DFT results

| crystal | symmetry | system | method | remark | result |
|---|---|---|---|---|---|
| NaTlO2 | I41/amd | - | hybrid DFT (HSE06) | doubtful: it includes the strain energy of another functional's geometry | E_f -1.00 eV atom⁻¹ |
| PdCuZnAl | P4mm | - | DFT (PBEsol) | - | single-crystal elastic constant C13 135.2 GPa; single-crystal elastic constant C33 191.5 GPa; single-crystal elastic constant C44 89.83 GPa; Poisson's ratio (Hill) 0.366 |
| Ta₂BSe₂ | - | 2D sheet | rVV10 | - | work function 5.23 eV |
| Sn₂CdO₂Br₂ | - | substitutional N on the O site in a sheet, 16.7% N-doped | DFT (PBEsol) | - | total spin moment ms of the cell 1 μ_B; maximum spin magnetic moment on a single atom 0.241 μ_B |
| barium scandium gold sulfide BaScAuS₃ | Cmcm, #63 | neutral missing S atom (3-fold site), pure-element reservoirs, 36-atom supercell | PET-OMAD-S+D3(BJ) (machine-learned potential) | - | E_f 2.38 eV |
| titanium telluride TiTe₂ | P6₃mc, #186 | 2D sheet, 1-layer | r2SCAN+D3(BJ) | - | cleavage energy Ecl 0.40 J/m^2 |
| intermetallic Mg₇Al | I4/mmm, #139 | neutral missing Mg atom (next to 12 Mg), 40-atom supercell, Al-rich conditions | DFT (r2SCAN) | doubtful | E_f 0.81 eV |
| intermetallic IrRh | R3̄m, #166 | substitutional Cu on the Ir site, 1/16 substitution | hybrid DFT (HSE06) | - | DOS within ~0.4 eV of EF 0.774 states/eV per atom |